First-principles data

formula; space group; case; functional; remark; expansion normal to the sheet [Å]
Al (aluminum); Fm-3m, no. 225; decohesion at a (111) layer of tantalum atoms substituting for aluminum, 3.63 Ta per nm² or 1 per 4 primitive cells of the plane, neutral cell, cut between atomic planes 2.30 Å apart, with Ta in the crystal before cleaving; r²SCAN; estimated from the stress that remains; 0.10